DFT results

cubic Zr$_7$Te (Fm$\bar{3}$m, No. 225) by r2SCAN meta-GGA → principal EFG component V$_{zz}$ at the Te site 0.00 ×10²¹ V/m²
orthorhombic Ba$_2$Bi$_2$Se$_5$ (Ima2, No. 46) by r2SCAN+rVV10 → principal EFG component V$_{zz}$ at the Ba site -5.04 ×10²¹ V/m², asymmetry parameter of the electric field gradient at Ba 0.57, Ba quadrupolar coupling constant C$_Q$ (absolute value) 28.8 MHz, highest NQR transition frequency for Ba 15.1 MHz
rhombohedral Ba$_2$BN$_2$Br (R$\bar{3}$m, No. 166) by r2SCAN+rVV10 → principal EFG component V$_{zz}$ at the Br site 0.78 ×10²¹ V/m², asymmetry parameter of the electric field gradient at Br 0.00, Br quadrupolar coupling constant C$_Q$ (absolute value) 5.85 MHz, highest NQR transition frequency for Br 2.93 MHz
BaPd2F8 (C2/m) by r2SCAN meta-GGA → principal EFG component V$_{zz}$ at the Ba site 8.41 ×10²¹ V/m², asymmetry parameter of the electric field gradient at Ba 0.93, Ba quadrupolar coupling constant C$_Q$ (absolute value) 48.0 MHz, highest NQR transition frequency for Ba 27.3 MHz
orthorhombic NaAgMgF$_4$ (Imma, No. 74) by r2SCAN meta-GGA → principal EFG component V$_{zz}$ at the Na site 1.35 ×10²¹ V/m², asymmetry parameter of the electric field gradient at Na 0.93, Na quadrupolar coupling constant C$_Q$ (absolute value) 3.41 MHz, highest NQR transition frequency for Na 1.93 MHz, principal EFG component V$_{zz}$ at the Ag site 3.90 ×10²¹ V/m², asymmetry parameter of the electric field gradient at Ag 0.53
tetragonal Sr$_2$Pd$_3$CuSn$_4$ (P$\bar{4}$m2, No. 115) by r2SCAN meta-GGA → principal EFG component V$_{zz}$ at the Sr site 1.61 ×10²¹ V/m², asymmetry parameter of the electric field gradient at Sr 0.29, Sr quadrupolar coupling constant C$_Q$ (absolute value) 11.9 MHz, highest NQR transition frequency for Sr 1.97 MHz, principal EFG component V$_{zz}$ at the Cu site 0.58 ×10²¹ V/m², asymmetry parameter of the electric field gradient at Cu 0.00
tetragonal NiCu$_5$In$_2$ (P4/mmm, No. 123) by r2SCAN meta-GGA → principal EFG component V$_{zz}$ at the Ni site -2.83 ×10²¹ V/m², asymmetry parameter of the electric field gradient at Ni 0.00, Ni quadrupolar coupling constant C$_Q$ (absolute value) 11.1 MHz, highest NQR transition frequency for Ni 5.55 MHz
monoclinic Na$_3$Ti$_2$VSe$_6$ (C2/m, No. 12) by r2SCAN meta-GGA → principal EFG component V$_{zz}$ at the Ti site 1.96 ×10²¹ V/m², asymmetry parameter of the electric field gradient at Ti 0.74, Ti quadrupolar coupling constant C$_Q$ (absolute value) 11.7 MHz, highest NQR transition frequency for Ti 2.36 MHz, principal EFG component V$_{zz}$ at the V site 3.08 ×10²¹ V/m², asymmetry parameter of the electric field gradient at V 0.12
tetragonal BaCr$_4$Sb$_2$O$_{12}$ (I4/m, No. 87) by r2SCAN+U → principal EFG component V$_{zz}$ at the Ba site 14.0 ×10²¹ V/m², asymmetry parameter of the electric field gradient at Ba 0.00, Ba quadrupolar coupling constant C$_Q$ (absolute value) 79.7 MHz, highest NQR transition frequency for Ba 39.9 MHz, principal EFG component V$_{zz}$ at the Cr site -1.33 ×10²¹ V/m², asymmetry parameter of the electric field gradient at Cr 0.94
rhombohedral Mg$_4$Ag$_3$Sn (R$\bar{3}$m, No. 166) by r2SCAN meta-GGA → principal EFG component V$_{zz}$ at the Sn site 3.12 ×10²¹ V/m², asymmetry parameter of the electric field gradient at Sn 0.00
V2MoRh9 (R3m) by r2SCAN meta-GGA → principal EFG component V$_{zz}$ at the Mo site -2.12 ×10²¹ V/m², asymmetry parameter of the electric field gradient at Mo 0.00, Mo quadrupolar coupling constant C$_Q$ (absolute value) 1.13 MHz, highest NQR transition frequency for Mo 0.338 MHz
Ca2VPt4Ge3 (P-4m2) by r2SCAN meta-GGA → principal EFG component V$_{zz}$ at the Ca site 0.99 ×10²¹ V/m², asymmetry parameter of the electric field gradient at Ca 0.94, Ca quadrupolar coupling constant C$_Q$ (absolute value) 0.981 MHz, highest NQR transition frequency for Ca 0.190 MHz, principal EFG component V$_{zz}$ at the V site 1.57 ×10²¹ V/m², asymmetry parameter of the electric field gradient at V 0.95